Crystal; Space group; Theory; Result
NiAuIn₄; P4/mmm, no. 123; WC; density of states within about 0.2 eV of the Fermi level 0.372 states/eV per atom
Mg2PbSnTe4; Pmm2; LDA; formation energy -0.56 eV per atom